First-principles data

Calculations on the (N_i–Y_Al) defect complex in AlN (aluminum nitride) (net charge -3 e) with r²SCAN yield an Al Bader charge (one atom, 3.1 Å from the defect center) of 2.41 e, a N Bader charge (one atom, 3.3 Å from the defect center) of -2.33 e, an Al Bader charge (one atom, 3.4 Å from the defect center) of 2.39 e, a N Bader charge (one atom, 3.8 Å from the defect center) of -2.41 e and a 2-atom average of the Al net atomic charge (Bader) at 4.7 Å from the defect center of 2.39 e. Calculations on the (Cu_i–Al_Hf) defect complex in baddeleyite-type hafnium oxide (charge -2, atom: Al with 5 O at 1.86 to 1.99 Å and 1 Cu at 2.56 Å, part of the defect) with r²SCAN yield a ground-state q_Bader(Al) of 2.51 e. Calculations on a surface Al atom (bonded to 3 O, and to Cl of the adsorbate; 0.1 Å below the adsorbate-free surface's top heavy atom) beside reacted BCl3 (split into BCl2 (on Al and O) and Cl (on Al)) on clean amorphous Al2O3 (surface coverage 0.90 nm⁻²) with r2SCAN on r2SCAN+rVV10 geometries (remark: one small patch, and a learned potential made the glass; other products may be lower) yield a ground-state partial charge on Al from Bader analysis of 2.46 e and a Bader charge on Al in the core-hole state, including the charge of the hole of 2.87 e. With r2SCAN on r2SCAN+rVV10 geometries, we obtain for an Al atom (in AlCl2; bonded to 2 Cl, and to Co of the surface) of reacted AlMeCl2 (split into AlCl2 (on Co) and CH3 (on Si)) on bare CoSi2(111), ending in a Si-Co-Si trilayer (coverage 0.91 per nm²) (remark: other products may be lower) a ground-state partial charge on Al from Bader analysis of 2.13 e, a Bader charge on Al in the core-hole state, including the charge of the hole of 1.39 e and a change in adsorbate Bader electron population from the ground state to the core-hole state (overestimates electron transfer) of 1.51. With r²SCAN, we obtain for Al on Sc's site next to Zr on Sc's site in cubic Sc2O3 (Ia-3) (charge +1, on the Sc site with 6 O at 2.12 Å and the Sc site with 6 O at 2.08 to 2.16 Å, atom: Al with 6 O at 1.94 to 2.01 Å, part of the defect) a ground-state q_Bader(Al) of 2.52 e. With r2SCAN on r2SCAN+rVV10 geometries, we obtain for a surface Al atom (bonded to 7 Al, and to N of the adsorbate; 0.3 Å above the adsorbate-free surface's top heavy atom) beside intact adsorbed N2H4 on adsorbate-free Al (111) facet (surface coverage 0.91 nm⁻²) a ground-state partial charge on Al from Bader analysis of 0.60 e and a Bader charge on Al in the core-hole state, including the charge of the hole of -0.69 e. Calculations on an Al atom (in C4H10AlO3; bonded to 2 C, and to 2 O of the surface) of the adsorbed product of the step O-AlEt2* + O3 → O-AlEt(CH2CH2-OOOH)* (earlier: AlEt3 monomer binds at O-H and loses Et as C2H6) on (101)-oriented α-cristobalite SiO2 with a single-silanol surface concentration of 4.9 × 10¹⁴ cm⁻² (surface coverage 0.61 nm⁻²) with r2SCAN on r2SCAN+rVV10 geometries (remark: the product may have lower forms) yield a ground-state partial charge on Al from Bader analysis of 2.37 e, a Bader charge on Al in the core-hole state, including the charge of the hole of 2.55 e and a change in adsorbate Bader electron population from the ground state to the core-hole state (overestimates electron transfer) of 0.23. Calculations on Be on Al's site next to a vacancy of As in zinc-blende AlAs (F-43m) (charge 0, atom: Al with 3 As at 2.46 to 2.50 Å, 2.2 Å from the defect) with r²SCAN (remark: the vacancy's electrons may be shared out unevenly) yield a ground-state q_Bader(Al) of 1.47 e and a Bader charge difference Δq of Al (defective minus pristine crystal) of -0.52 e. With r2SCAN on r2SCAN+rVV10 geometries, we obtain for an Al atom (bonded to 2 C, and to N of the surface) of intact adsorbed AlMe3 on clean GaN(10-10) (surface coverage 1.01 nm⁻²) (remark: partly dissociated, with a bond stretched by over 18%; at best metastable, as a reacted form is lower) a ground-state partial charge on Al from Bader analysis of 2.30 e, a Bader charge on Al in the core-hole state, including the charge of the hole of 2.35 e and a change in adsorbate Bader electron population from the ground state to the core-hole state (overestimates electron transfer) of 0.31. Calculations on an Al atom (in C2H6Al; bonded to 2 C, and to 2 Cl of the surface) of reacted AlMe3 (split into C2H6AlCl (with Cl from the slab, on Cl) and CH3 (on Si)) on Si0.5Ge0.5(100)(2×1) surface with one chlorine atom bonded to each end of every dimer (surface coverage 0.82 nm⁻²) with r2SCAN on r2SCAN+rVV10 geometries (remark: one random arrangement of the alloy; other products may be lower) yield a ground-state partial charge on Al from Bader analysis of 2.29 e, a Bader charge on Al in the core-hole state, including the charge of the hole of 2.33 e and a change in adsorbate Bader electron population from the ground state to the core-hole state (overestimates electron transfer) of 0.39.